First-principles data

| Compound | Space group | System | Functional | Remark | Result | observed |
|---|---|---|---|---|---|---|
| Al₃GaO₈Zn₂ | R3̄m, No. 166 | In_Zn center, sublattice concentration 1/4 | PBE+D3(BJ) | - | calculated largest eigenvalue gap in the neighborhood of the Fermi level 2.826 eV; calculated HOMO-LUMO gap 0.000 eV | - |
| AlAs₃Ga₂InSb | Pmm2, No. 25 | - | PBE+D3(BJ) | doubtful: it includes the strain energy of another functional's geometry | formation energy -0.23 eV/atom | - |
| AgMg₂ | I4/mmm, No. 139 | - | PBEsol | - | formation energy -0.17 eV/atom | - |
| AlAs₅In₄NSc | P3m1, No. 156 | - | PBEsol | - | average volume per atom 24.9 Å³/atom | - |
| hcp Zr (101̄0) | - | film 13.8 angstroms in thickness | PBE | - | electronic density of states near the Fermi level (within about 0.2 eV) 1.268 states/eV per atom | - |
| NaTl-type LiZn (111) | - | film 10.7 angstroms in thickness | PBE+D3(BJ) | doubtful: the k-mesh, or the interpolation on it, may be too coarse | electronic density of states near the Fermi level (within about 0.2 eV) 0.371 states/eV per atom | - |
| S₃Se₅Sn₄ | Cm, No. 8 | atomically thin sheet, 1L | r²SCAN+D3(BJ)-ATM | - | hole effective mass (harmonic mean over directions) 0.426 m₀ | - |
| Al₆As₃PSb₂ | Pmm2, No. 25 | neutral Va_Al center (site 1 of 6), 24-atom supercell, referenced to the pure elements | PBEsol | doubtful: it includes the strain energy of another functional's geometry | defect formation enthalpy ΔH_f 3.55 eV | - |
| InPd₃ | Pm3̄m, No. 221 | - | MACE-MPA-0 (machine-learned potential) | - | average volume per atom 16.8 Å³/atom | - |
| Hf₂S₄Se₂Zr | C2/m, No. 12 | - | PET-OMAD-S+D3(BJ) (machine-learned potential) | - | B_0 46 GPa | - |
| K2S | Fm-3m | Bi substituting for S, 1 in 8 | r2SCAN | - | unit-cell edge length a 7.542 angstrom; doped-site bond distance d_avg, averaged over the 8 nearest neighbours 3.481 angstrom; volume change per atom 5.469 % | - |
| Co₂GeNi₂Si | Pm, No. 6 | Au_Ni center (site 1 of 4), Au doping level: 25% | PBE | - | unit-cell edge length a 5.208 angstrom; cell parameter along the b axis 3.775 angstrom; c 7.381 angstrom; doped-site bond distance d_avg, averaged over the 13 nearest neighbours 2.702 angstrom; volume change per atom 6.827 % | - |
| Pb₃Se₂Te | Immm, No. 71 | - | PBE | - | formation energy -0.50 eV/atom | - |
| CoFe | Imma | (001) surface, 16.1 Å film | PBE | - | magnetization M 2.25 μ_B/atom | - |
| BaHfO₆SrTi | Pmmm, No. 47 | - | GW (G0W0 from PBE) | - | calculated band gap 3.84 eV | - |
| NbS₃SeW | P3m1, No. 156 | neutral Va_Nb center, 24-atom supercell, referenced to the pure elements | rev-vdW-DF2 | - | defect formation enthalpy ΔH_f 5.65 eV | - |
| Co2GeS2Se | P21 | - | PBEsol | - | average volume per atom 14.0 Å³/atom | - |
| CGeSi₂ (100) | Pmn2₁, No. 31 | film 8.5 angstroms in thickness | revPBE+D3(BJ) | - | electron affinity 4.33 eV | - |
| TaW6 | I4/mmm | - | PBE | - | average volume per atom 16.4 Å³/atom | - |
| Ge₂SSe | - | atomically thin sheet, biaxial strain ε_∥ = -1.2% | PBE | - | ionization potential 4.55 eV | - |
| Ca₄GeO₁₂SiTi₂ | I4/mmm, No. 139 | - | PBE | doubtful: it includes the strain energy of another functional's geometry | ΔE_mix vs. P4/mmm Ca₂TiSiO₆ and P4/mmm Ca₂TiGeO₆ -2.832 meV per atom | - |
| Ga3Al2Sb5 | R3m | (11-20) surface, 8.8 Å film | SevenNet-0 (machine-learned potential) | - | surface energy σ 0.39 J/m² | - |
| MoP | P-6m2 | (11-20) surface, 11.3 Å film | PBEsol | - | electronic density of states near the Fermi level (within about 0.2 eV) 0.743 states/eV per atom | - |
| GeSi₅W₃ (010) | Cm, No. 8 | film 9.1 angstroms in thickness | PBEsol | - | electronic density of states near the Fermi level (within about 0.2 eV) 0.543 states/eV per atom | - |
| FeMnNi₂ | Pmmm, No. 47 | - | MACE-MPA-0 (machine-learned potential) | not the ground state | softest optical mode frequency at q = 0 (negative if unstable) 140.1 cm^-1 | - |
| SSeSn | P3m1, No. 156 | Mo_Sn center (next to 6 S), sublattice concentration 1/8 | rev-vdW-DF2 | - | ΔE_sub -0.12 eV | - |
| 3R-MoSSe | R3m, No. 160 | - | HSE06@PBE | - | calculated minimum direct energy gap 2.304 eV | - |
| BaNi₂P₂ (101) | I4/mmm, No. 139 | film 3.8 angstroms in thickness | SevenNet-0 (machine-learned potential) | - | surface energy σ 0.72 J/m² | - |
| HfTe₅ | Cmcm, No. 63 | atomically thin sheet, 1L | RPBE | - | WF 4.21 eV | - |
| chalcopyrite MgP₂Sn | - | - | PBE | - | unit-cell edge length a 5.935 angstrom; c 11.60 angstrom; theoretical density 3.332 g/cc; mean nearest-neighbour distance 2.547 angstrom; minimum interatomic distance 2.543 angstrom | - |
| 2H-SSeW | - | - | PBE+D3(BJ) | - | electron effective mass 0.47 m₀ | - |
| MgO₂Zn (112̄0) | P3m1, No. 156 | film 8.2 angstroms in thickness | HSE06@PBE | - | calculated band gap 3.79 eV | Mg0.5Zn0.5O (alloy): band gap 4.5 eV (film, metastable solid solution) |